Calculated properties

- CaInI2Br (P21/m): r2SCAN+rVV10 calculated layer band gap 3.55 eV, calculated layer least direct gap 3.56 eV, calculated layer band gap with spin-orbit coupling 3.46 eV
- MnSiS₄ (C2/m): HSE06 hybrid DFT calculated layer band gap 1.43 eV
- LiCsO (Cmce): HSE06 hybrid DFT calculated layer band gap 1.78 eV
- NiLaCaSi (R3m): r2SCAN+rVV10 calculated layer band gap 0.00 eV
- YI₃ (R3̄): HSE06 hybrid DFT calculated layer band gap 3.92 eV
- FeMn₅MgO₁₂ (P1): HSE06 hybrid DFT calculated layer band gap 2.53 eV
- Sc₂Se₃ (R3̄m): HSE06 hybrid DFT calculated layer band gap 2.30 eV
- TiS₂ (P6₃/mmc): r2SCAN+rVV10 calculated layer band gap 0.29 eV, calculated layer least direct gap 0.62 eV
- SnPuBr₆ (C2/m): HSE06 hybrid DFT calculated layer band gap 0.48 eV
- CmOAt (P4/nmm): HSE06 hybrid DFT calculated layer band gap 3.63 eV
- PtAg₂Br₈ (C2/m): r2SCAN+rVV10 calculated layer band gap 1.18 eV, calculated layer least direct gap 1.21 eV, calculated layer band gap with spin-orbit coupling 1.16 eV
- ZrOTe (P4/nmm): HSE06 hybrid DFT calculated layer band gap 1.44 eV
- VFeSe₂ (P2₁/c): HSE06 hybrid DFT calculated layer band gap 1.01 eV
- WO2Br2 (Cc): HSE06 hybrid DFT calculated layer band gap 2.03 eV
- Sr2SeBr2 (R-3m): HSE06 hybrid DFT calculated layer band gap 4.45 eV
- FeTa2F12 (P-1): HSE06 hybrid DFT calculated layer band gap 3.88 eV
- Ti₂Ag₂P₂S₁₁ (Pnma): HSE06 hybrid DFT calculated layer band gap 1.68 eV
- Ba6Pt2As (C2/m): r2SCAN+rVV10 calculated layer band gap 0.00 eV
- AuBaS₆ (P1̄): HSE06 hybrid DFT calculated layer band gap 0.37 eV
- V₂HgO₂F₈ (P1̄): r2SCAN+rVV10 calculated layer band gap 3.43 eV, calculated layer band gap with spin-orbit coupling 3.31 eV
- ZrNBr (Pmmn): r2SCAN+rVV10 calculated layer band gap 2.24 eV
- In₃BF₆ (Cmcm): r2SCAN+rVV10 calculated layer band gap 2.19 eV, calculated layer least direct gap 2.76 eV
- Ca2CdI6 (C2/m): HSE06 hybrid DFT calculated layer band gap 3.87 eV
- BiLaOS₂ (P4/nmm): HSE06 hybrid DFT calculated layer band gap 1.34 eV